When a neutral vacant gold site (VAu) (next to 11 Au and 1 Ti) in TiAu8 (I4/mmm) (27-atom cell) is calculated with r²SCAN, the mean outward shift of the defect site's first shell of neighbours is -0.058 Å and the largest shift of a host atom is 0.185 Å. We ran PBEsol on the (10-10) surface of CaAg2In (P63/mmc) (8.2 Å film) and found that its density of states within about 0.2 eV of the Fermi level is 0.587 states/eV per atom. We ran PBEsol on a (010)-oriented In5Al surface (Cmmm) (13.2 Å film) (remark: doubtful) and found that its density of states within about 0.2 eV of the Fermi level is 0.431 states/eV per atom. We ran PBEsol on a (010)-oriented V2CuGa surface (P2_1/m) (6.2 Å film) and found that its work function is 4.08 eV.